Pt (Fm$\bar{3}$m, cubic), Cu substituting for Pt at the (111) coherent twin boundary by RPBE on r2SCAN geometries (remark: not checked against measurements) → segregation energy at the site closest to the fault plane (negative = bound) 0.028 eV, segregation energy at the lowest-energy site near the fault (negative = bound) -0.012 eV
the gas-phase dissociative ionization e⁻ + MePO3H2 → CH2P(O)(OH)2⁺ (rearranged) + H + 2 e⁻, parent molecule: methylphosphonic acid by PBE0-D3(BJ)//ωB97X-D3(BJ) (remark: not checked against measurements) → thermochemical threshold at 0 K 12.46 eV
F⁻ loss from gaseous InF$_3$(py) upon electron attachment to leave InF$_2$(py), py: pyridine by B2GP-PLYP-D3(BJ)//ωB97X-D3(BJ) (remark: not checked against measurements) → thermochemical threshold at 0 K 1.45 eV
methylated a-SiO$_2$ representing SiOCH, with surface densities of 2.8 nm⁻² for Si-CH$_3$ and 1.4 nm⁻² for OH, inhibitor layer of aniline (bound by aniline → C6H6N* + H*, opening a bond of the surface), lateral cell area 1.45 nm², 0.7 molecules per square nanometre by r2SCAN+rVV10 (remark: one patch of a glass that a learned potential made; sensitive to the site; the slab may have a lower form; this layer may not form) → mean N-Si bond length to the surface 1.72 Å, mean net Bader charge of the largest adsorbed fragment per molecule -0.80 e, change in the cell's dipole moment from the uninhibited surface (positive if its positive end points outward) 0.11 e Å
bare Cu(111), surface Cu atom (bonded to 9 Cu, and to Br of the adsorbate; level with the adsorbate-free surface's top heavy atom; one of 10 alike) beside reacted GeBr4 (split into Br2Ge (on Cu) and 2 × Br (on Cu)), coverage 1.14 per nm² by PBEsol ΔSCF on r2SCAN+rVV10 geometries (remark: its lab check passed, but had no case like this; other products may be lower) → Cu 2p3/2 binding energy (referenced to the Fermi level, calibrated to one measured line) 932.62 eV, Cu 2p3/2 binding energy shift relative to the substrate peak -0.19 eV
mixed H/F-terminated Si(111), made from the one-H-per-top-Si-atom surface by replacing 5.2 H per nm² with F, removal of one surface atom as SiF2(g), simulation cell with a 1.15 nm² cross-section parallel to the surface by RPBE//r2SCAN+rVV10 (remark: not checked against measurements; an upper bound) → removal energy of the most easily removed site found, with surface species providing any ligands 4.13 eV
the reaction cyclo[CH2CH2CH2CH2CHCH]* → cyclo[CH2CH2CH2CHCHCH]* + H* on Al-terminated γ-TiAl(110) by RPBE//rev-vdW-DF2 (remark: not checked against measurements) → reaction energy E$_{rxn}$, non-interacting separate adsorbates 0.18 eV
dissociative electron ionisation of an isolated RuH(PF$_3$)$_3$ molecule giving neutral Ru(PF$_3$)$_3$, H⁺ and 2 outgoing electrons by r2SCAN-D4//ωB97X-D3(BJ) (remark: not checked against measurements; a ground state's spin is unsure) → thermochemical threshold at 0 K 16.42 eV
gaseous RuO2F2⁻, doublet, anion of: difluorodioxoruthenium by r2SCAN-D4//ωB97X-D3(BJ) → electronic energy of the quartet relative to the doublet 0.23 eV
gaseous In(acac)3, name: tris(acetylacetonato)indium by ωB97M-V without VV10//ωB97X-D3(BJ) (remark: not checked against measurements) → isotropic static electronic polarizability 36.0 Å^3
gas-phase dissociative ionization e⁻ + AlMe2(OCH2CF3) → AlMe2⁺ + OCH2CF3 + 2 e⁻ by PBE0-D3(BJ)//ωB97X-D3(BJ) (remark: not checked against measurements) → thermochemical threshold at 0 K 11.10 eV
In-Ga-Zn oxide (amorphous, 2:1:3 metal atomic ratio), In atom (bonded to 4 O at 2.03 to 2.20 Å), no defects, quench #2 by r²SCAN (remark: such values missed their lab check, which had only other elements; a learned potential made the glass) → ¹¹⁵In quadrupolar coupling constant C_Q 236 MHz, electric-field-gradient (EFG) asymmetry η 0.68
amorphous In-Ga-Zn oxide (In:Ga:Zn = 3:1:2), O atom (bonded to 3 In; 3.32 Å from the defect) at interstitial H (charge +1; as a hydroxyl; nearest metals In at 2.6 Å, In at 2.6 Å, In at 2.7 Å, Ga at 2.8 Å and Ga at 2.9 Å) by HSE06 on r2SCAN geometries (remark: such values missed their lab check; a learned potential made the glass) → ¹⁷O NMR quadrupolar coupling parameter C_Q 4.74 MHz
SrNi$_2$P$_2$ (I4/mmm, tetragonal), r2SCAN-relaxed structure by HSE → G/A (ballistic) across (001) 0.381 ×10¹⁵ S/m², G/A (ballistic) across (100) 0.800 ×10¹⁵ S/m², G/A (ballistic) across (110) 0.772 ×10¹⁵ S/m², G/A (ballistic) across (101) 0.772 ×10¹⁵ S/m², G/A (ballistic) across (111) 0.758 ×10¹⁵ S/m²
Pca2_1 HfO$_2$ (011) slab in vacuum (6 cation layers), c-axis polarization, per 37 Å² cell: 1 extra OH⁻ on the positive side, 1 extra H⁺ on the negative side by r2SCAN+rVV10 (remark: not checked against measurements) → surface energy per unit area (mean of both faces, relative to the crystal and free H2O at 0 K) 1.5 J/m^2, relative energy ΔE taking the bulk m-phase (P21/c) and isolated H$_2$O at 0 K as zero 614.9 meV per cation, bulk energy difference ΔE, parent phase minus monoclinic (P21/c) phase 44.8 meV per cation, E$_{ads}$ per charge pair put on the faces of the bare film by taking up H$_2$O (negative if favourable) -3.487 eV
monoclinic (P21/c) HfO2 with Yb on 6.25% of the cation sites and compensating vacancies on 1.56% of the O sites, stress-free, one quasi-random Hf30Yb2O63 cell by r2SCAN+rVV10 → Born effective charge Z* of Yb (average) 3.81 e, Born effective charge Z* of Hf (average) 5.10 e, Born effective charge Z* of O (average) -2.55 e